When interstitial H in a stack of amorphous HfO2 between TiN(111) electrodes with 5.2 more O per nm² (0.9 Å from the electrode's outer plane at interface 1, 8.6×10¹³ per cm²) is calculated with hybrid DFT (HSE06) (remark: one site in one model; includes a wider rearrangement of the stack; run without spin; only its sign was checked against measurements), the ΔΦ_e, positive for increasing effective work function is 0.32 eV.